Computed values

Zn3MgSe4 (space group P-43m), Zr_Mg, chemically ordered alloy / r2SCAN / d_NN(Zr–Se) at q = +2 2.55 angstrom / Zr dopant offset from the lattice site at q = +2 0.01 angstrom / d_NN(Zr–Se) at q = +1 2.61 angstrom / Zr dopant offset from the lattice site at q = +1 0.01 angstrom / d_NN(Zr–Se) at q = 0 2.65 angstrom / Zr dopant offset from the lattice site at q = 0 0.01 angstrom